When cubic aluminium (Fm-3m, #225) (constant hydrostatic P = 8 GPa, tension ∥ [111], other σ_ij relaxed, σ and ε referenced to the state under P alone) is calculated with DFT (r2SCAN) (remark: past the first instability in r2SCAN), the distance between the Al-Al neighbours that the load stretches most (at 17.5% tensile strain) is 3.059 Å.